formula & method & remark & adatom binding energy at the foot of the step, relative to the free atom (negative if bound) [eV] \\
\hline
a single Al adatom at a B step (with a triangular microfacet) of Pd(111) & RPBE & the same calculation in r2SCAN+rVV10 missed its lab check on metal adatoms; the adatom is metastable, as it's lower once it enters or rearranges the surface; the slab's magnetism may be an artefact & -5.025 \\
single Ru atom adsorbed at the B step edge (triangular microfacet) of Au(111) & RPBE & the same calculation in r2SCAN+rVV10 missed its lab check on metal adatoms; a lower site may have been missed; the adatom is metastable, as it's lower once it enters or rearranges the surface & -3.322 \\